Simulation summary

According to r2SCAN+rVV10//rev-vdW-DF2, the reaction Si2H6* → SiH3SiH2* + H* on Rh(111) precovered with 9.9 Si per nm² (1.01 nm² cell) (remark: the same calculation in rev-vdW-DF2 missed its lab check on clean surfaces' barriers; the slab's lower magnetic state isn't used) has an activation barrier from the adsorbed reactant of 0.16 eV, a reverse activation barrier from the separately adsorbed products of 1.58 eV and an energy of the transition state relative to the gas-phase reactant of -0.24 eV.